Simulation summary

hydroxylated m-ZrO₂(-111) at a bridging OH coverage of 4.5 nm⁻², surface Zr atom (bonded to 6 O, and to O of the adsorbate; 1.6 Å below the adsorbate-free surface's top heavy atom; one of 2 alike) beside intact adsorbed hexafluoroacetylacetone (enol), coverage 0.75 per nm² by HSE06 ΔSCF on r2SCAN+rVV10 geometries (remark: its lab check passed, but had no case like this; its calibration, in a metal, may not carry over; at best metastable, as a reacted form is lower; a bond of the surface opens; less sure for a transition metal in a compound) → core-level Zr 3d5/2 binding energy (from the vacuum level of the adsorbate-free surface, calibrated to one measured line) 185.93 eV